Computed values

| compound | symmetry | system | theory | mean nearest-neighbor separation [Å] | shortest Te nearest-neighbour distance [Å] | distance from Te to its farthest first-shell neighbor [Å] |
|---|---|---|---|---|---|---|
| Au<sub>3</sub>TaS<sub>2</sub>Te<sub>2</sub> | Cmm2 | -2.4% biaxial strain parallel to (010), zero out-of-plane strain | DFT (r2SCAN) | 2.476 | 2.659 | 2.753 |